Formula & Space group & System & Method & Result \\
\hline
Nb5MnPt4 & P4/mmm & on the lattice of Nb5MnRh4 & r2SCAN & mean NN distance 2.722 angstrom; mean bond length between the Pt site and its 12 nearest neighbours 2.833 angstrom \\
Pt₂Pb₅ & R3̄m & keeping the Pt₂Sn₅ lattice & r2SCAN & mean NN distance 2.806 angstrom; mean first-shell distance at the Pb site 3.001 angstrom \\
Ti₁₂Cu₃Ni & I4/mmm & under uniaxial strain of +2% in the [110] direction, other dimensions fixed & r2SCAN & mean NN distance 2.711 angstrom; distance from nickel to the closest atom in its first coordination shell 2.646 angstrom; distance from Ni to its farthest first-shell neighbor 2.923 angstrom \\
Sc₄AsSe₃ & Cmmm & under uniaxial strain of +3% in the [010] direction, other dimensions fixed & r2SCAN & mean NN distance 2.713 angstrom; distance from selenium to the closest atom in its first coordination shell 2.741 angstrom; distance from Se to its farthest first-shell neighbor 2.947 angstrom \\